First-principles data

r2SCAN+rVV10 run on amorphous Zr35Hf25La25Ti15 oxide (remark: a learned potential made the glass) finished: Cahill-Pohl minimum thermal conductivity at 300 K = 0.90 W/(m K), Cahill-Pohl minimum thermal conductivity at high temperature = 1.0 W/(m K), longitudinal speed of sound = 4.96 km/s, transverse speed of sound = 2.57 km/s
r2SCAN+rVV10 run on a-GeSe (atomic ratio Ge:Se = 48:52) (remark: a learned potential made the glass; its conductivities tend to be high) finished: Cahill-Pohl minimum thermal conductivity at 300 K = 0.36 W/(m K), Cahill-Pohl minimum thermal conductivity at high temperature = 0.37 W/(m K), longitudinal speed of sound = 2.83 km/s, transverse speed of sound = 1.55 km/s
r2SCAN+rVV10 run on a-Ga–Sn–Zn–Al–O (16.1 at.% Ga, 15.8 at.% Sn, 3.4 at.% Zn, 2.3 at.% Al and 62.5 at.% O) (remark: a learned potential made the glass) finished: Cahill-Pohl minimum thermal conductivity at 300 K = 1.0 W/(m K), Cahill-Pohl minimum thermal conductivity at high temperature = 1.1 W/(m K), longitudinal speed of sound = 5.37 km/s, transverse speed of sound = 2.80 km/s
r2SCAN+rVV10 run on a-Al–Mg–Si–O (25.6 at.% Al, 13 at.% Mg, 3.4 at.% Si and 58.1 at.% O) (remark: a learned potential made the glass) finished: Cahill-Pohl minimum thermal conductivity at 300 K = 1.4 W/(m K), Cahill-Pohl minimum thermal conductivity at high temperature = 1.8 W/(m K), longitudinal speed of sound = 7.45 km/s, transverse speed of sound = 4.13 km/s
r2SCAN+rVV10 run on a-Al–Hf–O–N (21.3 at.% Al, 16.1 at.% Hf, 59.5 at.% O and 3.1 at.% N) (remark: a learned potential made the glass) finished: Cahill-Pohl minimum thermal conductivity at 300 K = 1.1 W/(m K), Cahill-Pohl minimum thermal conductivity at high temperature = 1.3 W/(m K), longitudinal speed of sound = 5.78 km/s, transverse speed of sound = 3.13 km/s
r2SCAN+rVV10 run on a-Si–Y–Sr–O (24.3 at.% Si, 8.6 at.% Y, 2.9 at.% Sr and 64.3 at.% O) (remark: a learned potential made the glass) finished: Cahill-Pohl minimum thermal conductivity at 300 K = 0.96 W/(m K), Cahill-Pohl minimum thermal conductivity at high temperature = 1.1 W/(m K), longitudinal speed of sound = 5.30 km/s, transverse speed of sound = 2.98 km/s
r2SCAN+rVV10 run on a-GeSbSe (atomic ratio Ge:Sb:Se = 19:27:54) (remark: a learned potential made the glass; its conductivities tend to be high) finished: Cahill-Pohl minimum thermal conductivity at 300 K = 0.29 W/(m K), Cahill-Pohl minimum thermal conductivity at high temperature = 0.29 W/(m K), longitudinal speed of sound = 2.38 km/s, transverse speed of sound = 1.31 km/s
r2SCAN+rVV10 run on amorphous Sn52Ga31W17 oxide (remark: a learned potential made the glass) finished: Cahill-Pohl minimum thermal conductivity at 300 K = 0.94 W/(m K), Cahill-Pohl minimum thermal conductivity at high temperature = 1.1 W/(m K), longitudinal speed of sound = 5.00 km/s, transverse speed of sound = 2.67 km/s
r2SCAN+rVV10 run on amorphous Ti62Nb24Lu14 oxide (remark: a learned potential made the glass) finished: Cahill-Pohl minimum thermal conductivity at 300 K = 1.0 W/(m K), Cahill-Pohl minimum thermal conductivity at high temperature = 1.2 W/(m K), longitudinal speed of sound = 5.37 km/s, transverse speed of sound = 2.92 km/s
r2SCAN+rVV10 run on a-Ti–Ga–O (18.8 at.% Ti, 17.4 at.% Ga and 63.8 at.% O) (remark: a learned potential made the glass) finished: Cahill-Pohl minimum thermal conductivity at 300 K = 1.1 W/(m K), Cahill-Pohl minimum thermal conductivity at high temperature = 1.3 W/(m K), longitudinal speed of sound = 6.02 km/s, transverse speed of sound = 3.13 km/s
r2SCAN+rVV10 run on a-Zn–In–O (25.2 at.% Zn, 19.8 at.% In and 55 at.% O) (remark: a learned potential made the glass) finished: Cahill-Pohl minimum thermal conductivity at 300 K = 0.90 W/(m K), Cahill-Pohl minimum thermal conductivity at high temperature = 1.0 W/(m K), longitudinal speed of sound = 4.98 km/s, transverse speed of sound = 2.43 km/s
r2SCAN+rVV10 run on a-AsSbTeSe (atomic ratio As:Sb:Te:Se = 28:10:38:24) (remark: a learned potential made the glass; its conductivities tend to be high) finished: Cahill-Pohl minimum thermal conductivity at 300 K = 0.25 W/(m K), Cahill-Pohl minimum thermal conductivity at high temperature = 0.25 W/(m K), longitudinal speed of sound = 2.21 km/s, transverse speed of sound = 1.18 km/s